First-principles data

According to r2SCAN+SOC, a neutral In vacancy (site 1 of 3) in In5GaSb6 (P1) (36-atom cell, from the pure elements) (remark: doubtful: it includes the strain energy of another functional's geometry) has a defect formation energy of 2.6 eV.

According to vdW-DF3-opt2, a neutral Se-on-Hg antisite (Se$_{Hg}$) (next to 4 S) in Hg2 S3 Se1 Zn2 (Cm) (32-atom cell, μ$_{i}$ = μ$_{i}$(pure element)) (remark: doubtful: it includes the strain energy of another functional's geometry) has a defect formation energy of 1.7 eV.

According to r2SCAN+rVV10, a neutral Si-on-N antisite (Si$_{N}$) (next to 2 Si) in Ge1 N8 Si4 Sn1 (I$\bar{4}$) (28-atom cell, μ$_{i}$ = μ$_{i}$(pure element)) has a defect formation energy of 7.2 eV.

According to r2SCAN+SOC, a neutral Ga vacancy in CeNiGa (P-62m) (27-atom cell, from the pure elements) (remark: doubtful: it includes the strain energy of another functional's geometry) has a defect formation energy of 2.5 eV.

According to BEEF-vdW, a neutral Zn vacancy in BaRh2Zn (R3m) (32-atom cell, from the pure elements) (remark: doubtful: it includes the strain energy of another functional's geometry) has a defect formation energy of 1.5 eV.

At the DFT-LDA level, a neutral Mn-on-Pt antisite in MnPtCu2 (P4/mmm) (32-atom cell, from the pure elements) shows a defect formation energy of 1.9 eV.

At the DFT-LDA level, a neutral Mo vacancy defect (Vac$_{Mo}$) (8-fold site) in Cr4 Mo5 (I4/mmm) (supercell of 27 atoms, under chromium-rich conditions) (remark: doubtful: it includes the strain energy of another functional's geometry) shows a defect formation energy of 3.1 eV.

According to DFT (PBEsol), a neutral Au vacancy defect (Vac$_{Au}$) (14-fold site) in Au8 Ba1 Cu4 (C2/m) (26-atom cell, μ$_{i}$ = μ$_{i}$(pure element)) has a defect formation energy of 0.7 eV.

At the r2SCAN+rVV10 level, a neutral Si vacancy defect (Vac$_{Si}$) in Ge7 Si1 (Pm) (supercell of 32 atoms, under silicon-rich conditions) shows a defect formation energy of 2.8 eV.

At the r2SCAN+SOC level, a neutral Ga-on-Au antisite (Ga$_{Au}$) in Au1 Ga1 Ti1 Zn1 (Pmmm) (32-atom cell, μ$_{i}$ = μ$_{i}$(pure element)) shows a defect formation energy of -0.2 eV.

According to DFT-LDA, a neutral Ag vacancy defect (Vac$_{Ag}$) (5-fold site) in Ag3 Al1 Ca2 Ga4 (P$\bar{4}$m2) (30-atom cell, μ$_{i}$ = μ$_{i}$(pure element)) (remark: doubtful: it includes the strain energy of another functional's geometry) has a defect formation energy of 1.1 eV.

According to PET-OMAD-S (machine-learned potential), a neutral Te-on-Zn antisite (Te$_{Zn}$) (site 2 of 3) in Cd4 S5 Te2 Zn3 (R3m) (42-atom cell, μ$_{i}$ = μ$_{i}$(pure element)) has a defect formation energy of 2.6 eV.

According to DFT (PBEsol), a neutral Ti-on-Hf antisite (Ti$_{Hf}$) in Hf1 N6 Ti5 (P4/mmm) (48-atom cell, μ$_{i}$ = μ$_{i}$(pure element)) has a defect formation energy of -0.3 eV.

According to r2SCAN meta-GGA, a neutral In vacancy (site 2 of 2) in InAlN2 (Pmn21) (32-atom cell, from the pure elements) has a defect formation energy of 6.2 eV.

According to MACE-MPA-0 (machine-learned potential), a neutral native O interstitial (O$_{i}$) in Hf1 O6 Ti2 (Cm) (36-atom cell, μ$_{i}$ = μ$_{i}$(pure element)) has a defect formation energy of 1.5 eV.

According to r2SCAN+D3(BJ)-ATM, a neutral C vacancy defect (Vac$_{C}$) (site 2 of 2) in C3 O1 Ti4 (Cmmm) (32-atom cell, μ$_{i}$ = μ$_{i}$(pure element)) has a defect formation energy of 1.3 eV.

At the HSE06 hybrid DFT level, a neutral Ca vacancy defect (Vac$_{Ca}$) in Ca2 Cu9 Y1 (C2/m) (36-atom cell, μ$_{i}$ = μ$_{i}$(pure element)) (remark: doubtful: it includes the strain energy of another functional's geometry) shows a defect formation energy of 0.3 eV.

At the DFT (PBEsol) level, neutral H at an interstitial site (H$_{i}$) in Ge4 Pd1 Rh3 Sr2 (P$\bar{4}$m2) (30-atom cell, μ$_{i}$ = μ$_{i}$(pure element)) shows a defect formation energy of 0.1 eV.

At the MACE-MPA-0 (machine-learned potential) level, a neutral Sc vacancy defect (Vac$_{Sc}$) in Ni3 Sc2 Si1 (P6$_{3}$/mmc) (36-atom cell, μ$_{i}$ = μ$_{i}$(pure element)) shows a defect formation energy of 1.8 eV.

At the PET-OMat-S (machine-learned potential) level, a neutral Cr vacancy defect (Vac$_{Cr}$) in Ag1 C1 Cr1 Y2 (P4/mmm) (30-atom cell, μ$_{i}$ = μ$_{i}$(pure element)) shows a defect formation energy of 1.9 eV.

According to DFT (PBEsol), a neutral Pd vacancy defect (Vac$_{Pd}$) in Pd1 Pt6 Ru1 (P4/mmm) (32-atom cell, μ$_{i}$ = μ$_{i}$(pure element)) has a defect formation energy of 1.1 eV.

At the PBEsol+D3(BJ) level, a neutral native N interstitial (N$_{i}$) in Al5 In1 N3 P3 (P3m1) (48-atom cell, μ$_{i}$ = μ$_{i}$(pure element)) (remark: doubtful: it includes the strain energy of another functional's geometry) shows a defect formation energy of -1.9 eV.

At the DFT-LDA level, a neutral Mg vacancy defect (Vac$_{Mg}$) in Ge2 La2 Mg1 (P4/mbm) (30-atom cell, μ$_{i}$ = μ$_{i}$(pure element)) (remark: doubtful: it includes the strain energy of another functional's geometry) shows a defect formation energy of 1.9 eV.

At the HSE06 hybrid DFT level, a neutral As-on-In antisite (next to 6 As) in In3As2Sb (P-3m1) (24-atom cell, from the pure elements) (remark: doubtful: it includes the strain energy of another functional's geometry) shows a defect formation energy of 0.7 eV.